DFT results

Au (Fm-3m), -2.25% biaxial strain in the (001) plane, other dimensions held; PBEsol; density of electronic states g(E) within roughly 0.2 eV on either side of the Fermi level: 0.276 states/eV per atom; ⟨vF⟩: 13.58 10⁵ m/s; E_strain: 21.13 meV atom⁻¹; average in-plane stress (tensile positive): -9.363 GPa
Co4HfZrSi4 (Cmmm), +3% uniaxial strain along [010], other dimensions held; PBE; density of electronic states g(E) within roughly 0.2 eV on either side of the Fermi level: 0.527 states/eV per atom; E_strain: 11.48 meV atom⁻¹; uniaxial tensile stress (negative in compression): 9.066 GPa
ZrNbCN (P4/mmm); PBEsol; density of electronic states g(E) within roughly 0.2 eV on either side of the Fermi level: 0.359 states/eV per atom; ⟨vF⟩: 7.824 10⁵ m/s; modulus of rigidity (Hill average): 186.3 GPa; Young's modulus (Voigt–Reuss–Hill average): 460.2 GPa; elastic stiffness constant C11: 546.0 GPa; elastic stiffness constant C12: 239.3 GPa
CrZrHfN3 (I4mm), using the CrTiHfN3 cell parameters; WC; density of electronic states g(E) within roughly 0.2 eV on either side of the Fermi level: 0.317 states/eV per atom; spin polarization near EF: -8.68 %; maximum spin magnetic moment on a single atom: 2.000 Bohr magnetons
Cu2AuIn2 (P3m1); r2SCAN; density of electronic states g(E) within roughly 0.2 eV on either side of the Fermi level: 0.242 states/eV per atom
GeSi4C4Sn (Imm2), (001) in-plane biaxial strain of +1%; r2SCAN; density of electronic states g(E) within roughly 0.2 eV on either side of the Fermi level: 0.085 states/eV per atom
Ta3W2Pt5 (P4/mmm), -1.5% biaxial strain in the (001) plane; PBE+rVV10L; density of electronic states g(E) within roughly 0.2 eV on either side of the Fermi level: 0.702 states/eV per atom; E_strain: 10.71 meV atom⁻¹; average in-plane stress (tensile positive): -7.081 GPa
Zr3Mo3GaSn (R3), +2.25% strain along [1-100], no Poisson relaxation; LDA; density of electronic states g(E) within roughly 0.2 eV on either side of the Fermi level: 1.062 states/eV per atom; E_strain: 5.319 meV atom⁻¹; uniaxial tensile stress (negative in compression): 4.745 GPa
CoPtNi6 (Pmm2); LDA; density of electronic states g(E) within roughly 0.2 eV on either side of the Fermi level: 1.544 states/eV per atom; spin polarization near EF: -73.35 %; maximum spin magnetic moment on a single atom: 1.785 Bohr magnetons
NbTi3C4 (Pmmm), +2.4% biaxial strain in the (001) plane, other dimensions held; PBE (remark: doubtful: the k-mesh, or the interpolation on it, may be too coarse); density of electronic states g(E) within roughly 0.2 eV on either side of the Fermi level: 0.256 states/eV per atom
YRh2Si2 (I4/mmm); PBEsol+SOC; density of electronic states g(E) within roughly 0.2 eV on either side of the Fermi level: 0.454 states/eV per atom
Nb4CN3 (Imm2), [010] axis strained uniaxially by +3.6%; PBEsol; density of electronic states g(E) within roughly 0.2 eV on either side of the Fermi level: 0.406 states/eV per atom; E_strain: 31.04 meV atom⁻¹; uniaxial tensile stress (negative in compression): 25.23 GPa
Cu6InSn (P4/mmm), using the Ag6InSn cell parameters; PBEsol (remark: doubtful); density of electronic states g(E) within roughly 0.2 eV on either side of the Fermi level: 0.392 states/eV per atom
CuAuO2 (R-3m), pressurized to 6 GPa; r2SCAN; density of electronic states g(E) within roughly 0.2 eV on either side of the Fermi level: 0.291 states/eV per atom; ⟨vF⟩: 3.943 10⁵ m/s; spin polarization near EF: -4.83 %; maximum spin magnetic moment on a single atom: 0.842 Bohr magnetons
Ni2In2Bi (P3m1); PBE; density of electronic states g(E) within roughly 0.2 eV on either side of the Fermi level: 0.552 states/eV per atom
PdFe3 (Fm-3m); PBE; density of electronic states g(E) within roughly 0.2 eV on either side of the Fermi level: 0.957 states/eV per atom; ⟨vF⟩: 2.491 10⁵ m/s; spin polarization near EF: -69.35 %; maximum spin magnetic moment on a single atom: 2.832 Bohr magnetons
AlSb (Pmmn), under biaxial strain of +1.6% in the (100) plane, other dimensions fixed; PBE; density of electronic states g(E) within roughly 0.2 eV on either side of the Fermi level: 0.518 states/eV per atom; ⟨vF⟩: 7.206 10⁵ m/s; E_strain: 4.682 meV atom⁻¹; average in-plane stress (tensile positive): 1.846 GPa
Nb2V2GeSi (P4mm), using the Hf2V2GeSi cell parameters; PBE; density of electronic states g(E) within roughly 0.2 eV on either side of the Fermi level: 0.583 states/eV per atom
L12 Pt3Sn (Pm-3m); PBEsol; density of electronic states g(E) within roughly 0.2 eV on either side of the Fermi level: 0.306 states/eV per atom; ⟨vF⟩: 3.082 10⁵ m/s; modulus of rigidity (Hill average): 69.50 GPa; Young's modulus (Voigt–Reuss–Hill average): 189.6 GPa; elastic stiffness constant C11: 307.7 GPa; elastic stiffness constant C12: 193.7 GPa
PtCu5Al2 (R-3m), pressurized to 2 GPa; BLYP; density of electronic states g(E) within roughly 0.2 eV on either side of the Fermi level: 0.255 states/eV per atom
AlCu (P-6m2), +2% strain along [1-100], no Poisson relaxation; PBEsol; density of electronic states g(E) within roughly 0.2 eV on either side of the Fermi level: 0.253 states/eV per atom; ⟨vF⟩: 8.397 10⁵ m/s; E_strain: 3.158 meV atom⁻¹; uniaxial tensile stress (negative in compression): 3.208 GPa
IrRh2NiAl4 (Pmm2); PBEsol; density of electronic states g(E) within roughly 0.2 eV on either side of the Fermi level: 0.410 states/eV per atom
GaB2N2Sb (P3m1); LDA; density of electronic states g(E) within roughly 0.2 eV on either side of the Fermi level: 0.157 states/eV per atom
PtPd2NiSi4 (Pm), (001) in-plane biaxial strain of +2%; PBE; density of electronic states g(E) within roughly 0.2 eV on either side of the Fermi level: 0.273 states/eV per atom; E_strain: 7.217 meV atom⁻¹; average in-plane stress (tensile positive): 4.156 GPa
CoPb (Pm-3m); LDA; density of electronic states g(E) within roughly 0.2 eV on either side of the Fermi level: 1.086 states/eV per atom; ⟨vF⟩: 2.795 10⁵ m/s; spin polarization near EF: -47.83 %; maximum spin magnetic moment on a single atom: 0.789 Bohr magnetons
Sr2N (R-3m); LDA (VWN); density of electronic states g(E) within roughly 0.2 eV on either side of the Fermi level: 0.325 states/eV per atom; ⟨vF⟩: 4.619 10⁵ m/s
Ru4GeSi3 (Pm), on the lattice of Pt4GeSi3; RPBE; density of electronic states g(E) within roughly 0.2 eV on either side of the Fermi level: 1.017 states/eV per atom
Hf2CuAl3 (Cm), (001) in-plane biaxial strain of -2%; PBEsol; density of electronic states g(E) within roughly 0.2 eV on either side of the Fermi level: 0.388 states/eV per atom; E_strain: 11.47 meV atom⁻¹; average in-plane stress (tensile positive): -5.437 GPa
TaNb4N5 (Cm); PBEsol; density of electronic states g(E) within roughly 0.2 eV on either side of the Fermi level: 0.109 states/eV per atom
MnP-type FeP (Pnma); PBE+D2 (remark: doubtful); density of electronic states g(E) within roughly 0.2 eV on either side of the Fermi level: 0.243 states/eV per atom
MoReS4, two-dimensional structure; MS2; density of electronic states g(E) within roughly 0.2 eV on either side of the Fermi level: 0.540 states/eV per atom
Zr2CrB2 (P4/mbm), +1% biaxial strain in the (001) plane; PBE (remark: not the ground state); density of electronic states g(E) within roughly 0.2 eV on either side of the Fermi level: 0.717 states/eV per atom; spin polarization near EF: -47.88 %; maximum spin magnetic moment on a single atom: 1.034 Bohr magnetons; E_strain: 2.915 meV atom⁻¹; average in-plane stress (tensile positive): 3.504 GPa